Na3Sc3Zr2O6N2 [R-3m] | r²SCAN+rVV10 | bulk modulus B 137 GPa
orthorhombic Ti₃VB₆ [Amm2], spin-orbit: if heavy | DFT-r2SCAN | electrical resistivity of a square nanowire 8 nm wide at 300 K (r2SCAN, with any SOC correction) 22.1 μΩ-cm
GaF3 [R-3c] | DFT-HSE06 | theoretical minimum direct band gap 7.77 eV; vs measured: band gap 9.6 eV (rhombohedral)
LaB3O6 [P63] | DFT-r2SCAN | net magnetic moment μ 0.0 μB per atom
Zn2Si2As3P [C2] | DFT-r2SCAN | lattice thermal conductivity κa at 300 K from r2SCAN BTE calculations 19.95 W/(m·K) | r2SCAN lattice thermal conductivity κL in the b direction at 300 K from the phonon Boltzmann equation 20.56 W/(m·K) | lattice thermal conductivity along the c axis at 300 K (BTE, r2SCAN) 21.06 W/(m·K) | Λ at κ_cum/κL = 0.5 (r2SCAN phonon BTE, 300 K) 315.5 nm | direction-averaged phonon thermal conductivity of the isotopically pure crystal at 300 K from the Boltzmann transport equation with r2SCAN 21.48 W/(m·K) | 4ph scattering rate Γ_4ph normalised by the total rate for heat-carrying modes at 300 K (BTE with r2SCAN force constants) 7.4 %
rhombohedral MgMnO₂ [R3̄m] | a learned potential, quasi-harmonic to first order, on a structure that the potential relaxed and DFT didn't | MLIP-predicted CLTE at T = 300 K, averaged over the three axes 11.3 ppm/°C | mean linear thermal expansion coefficient from 300 to 1000 K predicted by a machine-learning potential 13.2 ppm/°C | MLIP-predicted mode-averaged Gruneisen parameter at T = 300 K 1.66 | constant-volume temperature derivative of pressure at 300 K from a machine-learned force field 5.44 MPa/K | a-axis CTE at 300 K (MLIP) 11.4 ppm/°C | αb (300 K, MLIP) 11.4 ppm/°C
AcPd [Pm-3m] | DFT-r2SCAN | heat of formation -0.7 eV/atom
cubic Hf₄Co₄SnSb₃ [P4̄3m] | DFT-r2SCAN | net magnetic moment μ 0.0 μB per atom
monoclinic Sb₃O₅F₄ [C2/c] | r²SCAN+rVV10 | volume per atom 13 Å3/atom
orthorhombic DyMg₇ [Cmcm] | DFT-r2SCAN (remark: 4f moments left out) | net magnetic moment μ 0.0 μB per atom
YSc4N4 [I4/m] | DFT-PBEsol | net magnetic moment μ 0.0 μB per atom
orthorhombic ZnAlGeN₃(130) slab [C222] | DFT-r2SCAN (remark: may be polar) | γ_surf 2.4 J/m2